Compound & Symmetry & Functional & Formation energy [eV/atom] \\
\hline
GeMoO5 & P-1 & r2SCAN+rVV10 & -1.97 \\
AsTeO4Br & Pnma & r2SCAN+rVV10 & -1.05 \\